DFT results

clean α-Al₂O₃(0001), surface Al atom (bonded to 3 O, and to C of the adsorbate; 0.5 Å above the adsorbate-free surface's top heavy atom; one of 2 alike) beside reacted GaMe3 (split into CH3Ga (on O) and 2 × CH3 (on Al)), surface coverage 0.73 nm⁻² / PBEsol ΔSCF on r2SCAN+rVV10 geometries (remark: its lab check passed, but had no case like this; other products may be lower) / XPS chemical shift of Al 2p3/2 from the substrate component -0.93 eV
Ca and Ti co-doped wurtzite AlN (16.7% and 16.7% of cation sites, respectively), (0001) film, in-plane biaxial strain +3%, a single quasi-random Al₃₂Ca₈Ti₈N₄₈ configuration / r2SCAN+rVV10 (remark: not checked against measurements) / open-circuit LA velocity along c, v_L^D 8.39 km/s
indium zinc oxide (amorphous, 1 In per 1 Zn), O atom (bonded to 2 In and 1 Zn; 2.69 Å from the defect) at an O vacancy holding one H (charge +1; as H on metal; the missing O was bonded to 2 In and 1 Zn; nearest metals Zn at 1.9 Å, In at 1.9 Å, In at 2.1 Å, Zn at 3.4 Å and Zn at 3.5 Å) / LAK on r2SCAN geometries (remark: such values missed their lab check; a learned potential made the glass) / ¹⁷O quadrupolar coupling constant C_Q 4.00 MHz
single gas-phase pair of neutral Al and Mn atoms, head-on approach along the lowest potential curve found, at the stated c.m. energy / scalar-relativistic ωB97M-V (remark: not checked against measurements) / r_min(E = 1 eV) 2.020 Å / r_min(E = 3 eV) 1.745 Å / r_min(E = 10 eV) 1.432 Å / r_min(E = 30 eV) 1.163 Å / r_min(E = 100 eV) 0.899 Å / r_min(E = 300 eV) 0.658 Å
Hf₀.₅Zr₀.₅O₂ (Pca2₁) doped with Te at 3.12% of the cation sublattice, mechanically free, single SQS configuration Zr₁₆Hf₁₅TeO₆₄, uniform polarization flip, spacer layers turn polar and polar layers turn into spacers / r2SCAN+rVV10 (remark: not checked against measurements; another path to the same state is lower) / ferroelectric switching barrier 99.2 meV per formula unit
(0001) TB in WC-type MoP / r2SCAN meta-GGA (remark: not checked against measurements) / W_sep (to plain, relaxed crystal faces) 5.83 J m⁻² / perfect-crystal cleavage energy for the planes of the boundary 6.00 J m⁻²
4H-silicon carbide, Y(C) center, 4H, C(k) site, charge state +2, 1 unpaired electron, off-center Y, free-carrier scattering neglected, defect concentration 1×10²⁰ cm⁻³, directionally averaged / r2SCAN + T-matrix and Boltzmann transport (remark: this method missed its lab check on dopants that give free carriers; leaves out scattering by the defect's spin or reorientation) / κ_L (300 K, defect mass perturbation only) 179 W m-1 K-1
thermally driven ALD of WSi₂ on Si-terminated tetragonal-phase WSi₂(112) with W((CH₃)₃CN)2(N(CH₃)₂)2 in the first half-cycle and SiH₃CH₃ in the second, doses: 10 Pa for 2 s then 100 Pa for 10 s, with 5 s purges / a mean-field microkinetic model on r2SCAN+rVV10//rev-vdW-DF2 (worse than guessing on published processes) (remark: this model missed its lab check; growth from the precursor alone may be false; the model has no sink for the precursor's carbon, so any that stays limits growth; saturation is unsure, as dense layers rebuild the surface; no growth of WSi2, with solid Si3N4 favoured; that may be false, as this functional puts deposition too far uphill) / net per-cycle Si growth at 100 °C 0.00 atoms/nm² / net per-cycle W growth at 100 °C 0.00 atoms/nm² / net per-cycle Si growth at 200 °C 0.00 atoms/nm² / net per-cycle W growth at 200 °C 0.00 atoms/nm²